Calculated properties

Compound, System, Theory, Remark, Result
"wurtzite InN, 180° domain wall, (11-20) wall plane", "the armchair inversion boundary, at -2% biaxial strain across the polar axis", r2SCAN+rVV10, one structure has almost no gap, "d_mean(In) inside a domain 2.140 Å; average bond length of In at the domain wall 2.134 Å; avg. In bond length, DW migration TS 2.128 Å"
anatase TiO2 with 2 In for Ti and 2 Sb for Ti in 8 formula units, "lowest arrangement found, stress-free, space group P2221", r2SCAN+rVV10, not checked against measurements, average In–ligand bond length 2.129 Å; shortest bond distance involving indium 2.101 Å; effective co-ordination number of indium 6; maximum displacement of indium atoms from their ideal sites 0.03 Å; average Ti–ligand bond length 1.951 Å; shortest bond distance involving titanium 1.872 Å
rutile-type TiO2 with 2 substitutional In on the Ti sublattice and 1 vacancy on the O sublattice per 12-formula-unit cell, "lowest arrangement found, stress-free, space group Pm", r2SCAN+rVV10, not checked against measurements; the rutile cell can't hold a distortion that may lower it, average In–ligand bond length 2.145 Å; shortest bond distance involving indium 2.101 Å; effective co-ordination number of indium 6; maximum displacement of indium atoms from their ideal sites 0.12 Å; average Ti–ligand bond length 1.926 Å; shortest bond distance involving titanium 1.744 Å
In/Ta-substituted TiO2 with the α-PbO2 crystal structure (4 Ti-site In and 4 Ti-site Ta per 8 f.u.), "lowest arrangement found, stress-free, space group P2/c", r2SCAN+rVV10, not checked against measurements; the α-PbO2-type cell's phonons weren't tested, average In–ligand bond length 2.158 Å; effective co-ordination number of indium 5.9; average Ta–ligand bond length 1.972 Å; effective co-ordination number of tantalum 5.6